{"compound": "CdZnGeO4", "space_group": "Pmc2_1, no. 26", "method": "PBEsol", "formation energy [eV atom⁻¹]": -1.47}
{"compound": "TiMoP2", "space_group": "Imm2, no. 44", "method": "r2SCAN", "formation energy [eV atom⁻¹]": -0.98}